{"compound": "GaN", "system": "copper replacing gallium (Cu(Ga)), N↑ − N↓ equivalent to 2 μB at q = 0 and 1 μB at q = -1", "method": "DD-r2SCAN", "remark": "such values missed their lab check", "E(q = 0, R_eq of q = -1) − E(q = 0, R_eq of q = 0) [eV]": 0.43, "Huang–Rhys factor S for relaxation in charge state 0 from the geometry of charge state -1": 8.5, "effective phonon frequency ħΩ for charge state 0 in the 0/-1 configuration coordinate diagram [meV]": 42, "E(q = -1, R_eq of q = 0) − E(q = -1, R_eq of q = -1) [eV]": 0.47, "Huang–Rhys factor S for relaxation in charge state -1 from the geometry of charge state 0": 9.0, "effective phonon frequency ħΩ for charge state -1 in the 0/-1 configuration coordinate diagram [meV]": 43}